## gaseous MeCHO, name: acetaldehyde
G0W0@ωB97X-D3(BJ)//ωB97X-D3(BJ) results
binding energy of occupied level 7, counted from the highest, with levels of like energy grouped: 19.9 eV

## gaseous FeO, name: iron monoxide
G0W0@ωB97X-D3(BJ)//ωB97X-D3(BJ) results
remark: not checked against measurements
binding energy of occupied level 7, counted from the highest, with levels of like energy grouped: 11.8 eV
binding energy of occupied level 8, counted from the highest, with levels of like energy grouped: 12.9 eV
binding energy of occupied level 9, counted from the highest, with levels of like energy grouped: 25.8 eV
binding energy of occupied level 10, counted from the highest, with levels of like energy grouped: 26.7 eV